## In2Ti3 (R-3m, rhombohedral)
DFT-LDA results
mean atomic volume: 18 Å3/atom

## BiNa2KBr6 (R3, rhombohedral), -0.8% biaxial strain in the (0001) plane
HSE results
mean atomic volume: 34 Å3/atom

## zirconium trisulphide (P21/m, monoclinic), +2.25% uniaxial strain along [100]
HSE06+D3(BJ) results
mean atomic volume: 20 Å3/atom

## Cu2Rh (P-62m, hexagonal)
GGA-PBEsol results
mean atomic volume: 12 Å3/atom

## Sr2SbCl (R-3m)
r²SCAN results
mean atomic volume: 35 Å3/atom

## AlGa3SbN3 (Pm, monoclinic)
MACE-MPA-0 (machine-learned potential) results
mean atomic volume: 16 Å3/atom

## Au2V4CN (P-3m1, trigonal)
DFT-LDA results
mean atomic volume: 12 Å3/atom

## PdTeO3 (P21/m), +1% biaxial strain in the (001) plane
r2SCAN+rVV10 results
mean atomic volume: 15 Å3/atom